Simulation summary

Calculations on the gas-phase dissociation GeMe3(vinyl) → GeMe3 + C2H3 with ωB97M-V//ωB97X-D3(BJ) (remark: not checked against measurements) yield a bond strength (BDE, 0 K) of 3.78 eV. Calculations on Si(SiH3)F → SiF + SiH3 (gas phase) with r2SCAN-D4//ωB97X-D3(BJ) (remark: not checked against measurements) yield a bond strength (BDE, 0 K) of 2.24 eV. Calculations on the gas-phase dissociation B(OiPr) → B + OiPr with PBE0-D3(BJ)//ωB97X-D3(BJ) (remark: not checked against measurements) yield a bond strength (BDE, 0 K) of 6.21 eV. Calculations on the gas-phase dissociation Al(allyl)2 → Al(allyl) + allyl with r2SCAN-D4//ωB97X-D3(BJ) (remark: not checked against measurements) yield a bond strength (BDE, 0 K) of 1.26 eV. Calculations on the gas-phase dissociation HfCl3(OiPr) → HfCl3 + OiPr with B2GP-PLYP-D3(BJ)//ωB97X-D3(BJ) (remark: not checked against measurements) yield a bond strength (BDE, 0 K) of 5.61 eV. With PBE0-D3(BJ)//ωB97X-D3(BJ), we obtain for the gas-phase dissociation HfMeCl2 → HfCl2 + CH3 (remark: not checked against measurements) a bond strength (BDE, 0 K) of 3.19 eV. Calculations on the splitting of a free RhF(CO)3 molecule into neutral Rh(CO)3 and F fragments with r2SCAN-D4//ωB97X-D3(BJ) (remark: not checked against measurements) yield a bond strength (BDE, 0 K) of 4.31 eV. Calculations on the splitting of a free HfOCl molecule into neutral HfCl and O fragments with CCSD(T)//ωB97X-D3(BJ) (remark: not checked against measurements) yield a bond strength (BDE, 0 K) of 7.45 eV. Calculations on the gas-phase dissociation MoCp(allyl)(CO)2 → MoCp(allyl)(CO) + CO with r2SCAN-D4//ωB97X-D3(BJ) (remark: not checked against measurements; a ground state's spin is unsure) yield a bond strength (BDE, 0 K) of 2.33 eV. With B2GP-PLYP-D3(BJ)//ωB97X-D3(BJ), we obtain for the gas-phase dissociation SiMe3(SH) → SiMe3 + SH (remark: not checked against measurements) a bond strength (BDE, 0 K) of 3.98 eV. Calculations on the gas-phase dissociation SiMe(NCO) → Si(NCO) + CH3 with PBE0-D3(BJ)//ωB97X-D3(BJ) (remark: not checked against measurements) yield a bond strength (BDE, 0 K) of 3.02 eV. Calculations on the gas-phase dissociation SiMe3Br → SiMe3 + Br with CCSD(T)//ωB97X-D3(BJ) (remark: not checked against measurements) yield a bond strength (BDE, 0 K) of 4.30 eV.